DFT results

Q: What does r2SCAN+rVV10 give for the V$_\text{Ag}^{0}$ defect in BaAgAs in P6$_{3}$/mmc (silver-rich environment)?
A: The unrelaxed defect formation energy is 0.39 eV.